Simulation summary

crystal  system  theory  remark  result
gaseous In(MeCp)  name: (methylcyclopentadienyl)indium  binary-encounter-Bethe (BEB) theory on Hartree-Fock orbitals with an ωB97M-V threshold  not checked against measurements  maximum total electron-impact ionization cross section 18.1 Å²; electron energy at the peak of the ionisation cross section 70 eV
gaseous Ta(NtBu)(NEt2)3  name: (tert-butylimido)tris(diethylamido)tantalum (TBTDET)  binary-encounter-Bethe (BEB) theory on Hartree-Fock orbitals with an ωB97M-V threshold  not checked against measurements; Hartree-Fock's electronic state may differ from DFT's  maximum total electron-impact ionization cross section 55.3 Å²; electron energy at the peak of the ionisation cross section 76 eV
gaseous C6F5  name: pentafluorophenyl radical  binary-encounter-Bethe (BEB) theory on Hartree-Fock orbitals with an ωB97M-V threshold  its ionization threshold is unsure  maximum total electron-impact ionization cross section 12.9 Å²
gaseous CH2I2  name: diiodomethane  binary-encounter-Bethe (BEB) theory on Hartree-Fock orbitals with an ωB97M-V threshold  not checked against measurements  maximum total electron-impact ionization cross section 13.0 Å²; electron energy at the peak of the ionisation cross section 57 eV
gaseous Ni(iPr-amd)  name: (N,N'-diisopropylacetamidinato)nickel  binary-encounter-Bethe (BEB) theory on Hartree-Fock orbitals with an ωB97M-V threshold  not checked against measurements; Hartree-Fock's electronic state may differ from DFT's  maximum total electron-impact ionization cross section 27.5 Å²; electron energy at the peak of the ionisation cross section 82 eV
gaseous InBr  name: indium monobromide  binary-encounter-Bethe (BEB) theory on Hartree-Fock orbitals with an ωB97M-V threshold  not checked against measurements  maximum total electron-impact ionization cross section 8.59 Å²; electron energy at the peak of the ionisation cross section 61 eV
gaseous FeCl(CO)4  name: tetracarbonylchloroiron  binary-encounter-Bethe (BEB) theory on Hartree-Fock orbitals with an ωB97M-V threshold  not checked against measurements; Hartree-Fock's electronic state may differ from DFT's  maximum total electron-impact ionization cross section 15.2 Å²; electron energy at the peak of the ionisation cross section 97 eV
gaseous SnMeBr3  name: tribromo(methyl)tin  binary-encounter-Bethe (BEB) theory on Hartree-Fock orbitals with an ωB97M-V threshold  not checked against measurements  maximum total electron-impact ionization cross section 17.9 Å²; electron energy at the peak of the ionisation cross section 63 eV
gaseous GaMe(SMe)  name: (methanethiolato)(methyl)gallium  binary-encounter-Bethe (BEB) theory on Hartree-Fock orbitals with an ωB97M-V threshold  not checked against measurements  maximum total electron-impact ionization cross section 13.0 Å²; electron energy at the peak of the ionisation cross section 66 eV
gaseous Mo(O)EtCl  name: chloro(ethyl)oxomolybdenum  binary-encounter-Bethe (BEB) theory on Hartree-Fock orbitals with an ωB97M-V threshold  not checked against measurements; Hartree-Fock's electronic state may differ from DFT's; a ground state's spin is unsure  maximum total electron-impact ionization cross section 14.4 Å²; electron energy at the peak of the ionisation cross section 77 eV
gaseous BMe2Br  name: bromodimethylborane  binary-encounter-Bethe (BEB) theory on Hartree-Fock orbitals with an ωB97M-V threshold  not checked against measurements  maximum total electron-impact ionization cross section 11.5 Å²; electron energy at the peak of the ionisation cross section 69 eV
gaseous Ta(NtBu)Cl  name: (tert-butylimido)chlorotantalum  binary-encounter-Bethe (BEB) theory on Hartree-Fock orbitals with an ωB97M-V threshold  not checked against measurements; Hartree-Fock's electronic state may differ from DFT's; spin-contaminated  maximum total electron-impact ionization cross section 20.8 Å²; electron energy at the peak of the ionisation cross section 71 eV
gaseous GaMe(nBu)  name: butyl(methyl)gallium  binary-encounter-Bethe (BEB) theory on Hartree-Fock orbitals with an ωB97M-V threshold  not checked against measurements  maximum total electron-impact ionization cross section 17.1 Å²; electron energy at the peak of the ionisation cross section 72 eV
gaseous Si(CH2tBu)F3  name: trifluoro(neopentyl)silane  binary-encounter-Bethe (BEB) theory on Hartree-Fock orbitals with an ωB97M-V threshold  not checked against measurements  maximum total electron-impact ionization cross section 17.0 Å²; electron energy at the peak of the ionisation cross section 88 eV
gaseous WHF3  name: trifluorohydridotungsten  binary-encounter-Bethe (BEB) theory on Hartree-Fock orbitals with an ωB97M-V threshold  not checked against measurements; Hartree-Fock's electronic state may differ from DFT's  maximum total electron-impact ionization cross section 7.49 Å²; electron energy at the peak of the ionisation cross section 104 eV
gaseous AlCl3(C2H4)  name: trichloro(ethylene)aluminium  binary-encounter-Bethe (BEB) theory on Hartree-Fock orbitals with an ωB97M-V threshold  not checked against measurements  maximum total electron-impact ionization cross section 16.3 Å²; electron energy at the peak of the ionisation cross section 71 eV
gaseous Ru(acac)2(CO)2  name: bis(acetylacetonato)dicarbonylruthenium  binary-encounter-Bethe (BEB) theory on Hartree-Fock orbitals with an ωB97M-V threshold  not checked against measurements; Hartree-Fock's electronic state may differ from DFT's  maximum total electron-impact ionization cross section 37.0 Å²; electron energy at the peak of the ionisation cross section 86 eV
gaseous Si(nBu)Cl2  name: butyldichlorosilicon  binary-encounter-Bethe (BEB) theory on Hartree-Fock orbitals with an ωB97M-V threshold  not checked against measurements  maximum total electron-impact ionization cross section 19.4 Å²; electron energy at the peak of the ionisation cross section 72 eV
gaseous SiF  name: fluorosilylidyne radical  binary-encounter-Bethe (BEB) theory on Hartree-Fock orbitals with an ωB97M-V threshold  -  maximum total electron-impact ionization cross section 4.51 Å²
gaseous Ni(acac)  name: (acetylacetonato)nickel  binary-encounter-Bethe (BEB) theory on Hartree-Fock orbitals with an ωB97M-V threshold  not checked against measurements; Hartree-Fock's electronic state may differ from DFT's  maximum total electron-impact ionization cross section 15.4 Å²; electron energy at the peak of the ionisation cross section 88 eV
gaseous AlCl(SH)  name: chloro(sulfanyl)aluminium  binary-encounter-Bethe (BEB) theory on Hartree-Fock orbitals with an ωB97M-V threshold  not checked against measurements  maximum total electron-impact ionization cross section 10.3 Å²; electron energy at the peak of the ionisation cross section 60 eV
gaseous WF2  name: tungsten difluoride  binary-encounter-Bethe (BEB) theory on Hartree-Fock orbitals with an ωB97M-V threshold  not checked against measurements; Hartree-Fock's electronic state may differ from DFT's; a ground state's spin is unsure  maximum total electron-impact ionization cross section 6.32 Å²; electron energy at the peak of the ionisation cross section 90 eV
gaseous Ag(CNMe)  name: (methyl isocyanide)silver  binary-encounter-Bethe (BEB) theory on Hartree-Fock orbitals with an ωB97M-V threshold  not checked against measurements; Hartree-Fock's electronic state may differ from DFT's  maximum total electron-impact ionization cross section 11.5 Å²; electron energy at the peak of the ionisation cross section 74 eV
gaseous NiCl(OH)  name: chloro(hydroxo)nickel  binary-encounter-Bethe (BEB) theory on Hartree-Fock orbitals with an ωB97M-V threshold  not checked against measurements; Hartree-Fock's electronic state may differ from DFT's  maximum total electron-impact ionization cross section 7.70 Å²; electron energy at the peak of the ionisation cross section 84 eV